compound; case; theory; remark; effective phonon energy (charge 0, along the 0/-1 configuration coordinate) [meV]; relaxation energy (charge -1, from the geometry of charge 0) [eV]; Huang Rhys factor (charge -1, from the geometry of charge 0); effective phonon energy (charge -1, along the 0/-1 configuration coordinate) [meV]; emission width at 0 K (electron capture at charge 0) [eV]
ZB GaAs; Na substitutional on Ga (Na_Ga), total spin moment of 0 μB in the 0 charge state and 1 μB in the -1 charge state; HSE06 hybrid DFT; "the spin is unsure; may be a broken-symmetry spin state; such values missed their lab check"; 9; 0.22; 21; 10; 0.07